DFT results

At the DFT (r2SCAN) level, the antiphase boundary with (110) as its boundary plane in AlSb [F4̄3m, no. 216] (2% biaxial in-plane compression, following lateral sliding out of the ideal configuration) shows a normal displacement across the fault (positive for expansion) of 0.064 Å.
At the DD-PBE0 on HSE06 geometries level, the fluorine–fluorine complex (F_O–F_O) in low quartz (SiO₂) (charge -1, spin 1/2, about C1 symmetry, nucleus: Si with 4 O at 1.58 to 1.63 Å, 3.14 Å from the atom with the most spin) (remark: this charge is never the stable one; the isotropic part lacks core polarization) shows an isotropic hyperfine constant a(²⁹Si) of -25.7 MHz and an anisotropic HF interaction constant b for ²⁹Si (defined by A∥ = a + 2b) of -1.72 MHz.
According to r²SCAN+rVV10, a surface O atom (bonded to W; level with the surface's top heavy atom; one of 4 alike) of clean monoclinic WO₃(001) surface has a bond distance R(O–W) of 1.69 Å.
At the RPBE//rev-vdW-DF2 level, *CH₃CH(CH)NC(CH₃)NCH(CH)CH₃ → *CH₃CH(C)NC(CH₃)NCH(CH)CH₃ + *H over Co(0001) shows a forward activation barrier from the adsorbed reactant of 0.51 eV.